First-principles data

Q: What does RPBE + transition-state theory with a kT/h prefactor give for oxygen vacancy near the a-HfO2/a-InGaZnO4 interface (1.5 Å into the amorphous HfO2 from interface 2, total charge 0, reaction: the O vacancy + H2 → 2 H on its cations) (remark: one path at one site in one model; the reactants have a lower arrangement; not checked against measurements)?
A: The log10 kf (kf in s⁻¹, ZPE-corrected) at 125 °C is 8.3 and the log10 kf (kf in s⁻¹, ZPE-corrected) at 400 °C is 10.4.

Q: What does HISS give for oxygen vacancy near the a-Al2O3/a-InGa3Zn2O8 interface (4.0 Å into the amorphous Al2O3 from interface 2, at a site bonded to 3 Al) (remark: one site in one model; shallow levels aren't counted; the defect moves or rebonds away from this site; a lower structure may be missing)?
A: The equilibrium charge state over the entire bandgap of amorphous InGa3Zn2O8 is 2 e.